First-principles data

antiferrodistortive SrTiO3, Co atom occupying a Ti lattice site (CoTi), charge -1, spin 2, about C1 symmetry
functional: PBEsol on HSE06 geometries
remark: the ground state is unsure; some of the distortion may be the host's own
net spin on all the Co atoms: 2.89 electrons
net spin on all the O atoms: 1.02 electrons
net spin on all the Sr atoms: 0.00 electrons
net spin on all the Ti atoms: 0.09 electrons

monoclinic ZrO2, Co atom occupying a Zr lattice site (CoZr), charge -2, spin 3/2, about C1 symmetry
functional: HSE06
net spin on all the Co atoms: 2.77 electrons
net spin on all the O atoms: 0.21 electrons
net spin on all the Zr atoms: 0.02 electrons

diamond cubic Si (Fd-3m), Co–Zn defect pair (Co_i–Zn_Si), charge -1, spin 1, about C3v symmetry
functional: r2SCAN on HSE06 geometries
net spin on all the Co atoms: 1.59 electrons
net spin on all the Si atoms: 0.33 electrons
net spin on all the Zn atoms: 0.08 electrons